Simulation summary

wurtzite AlN (space group P63mc), C on N's site next to Ge on Al's site, charge 0, Cs symmetry / PBEsol at r²SCAN's lattice / bond length C-Ge (at the defect) 1.847 Å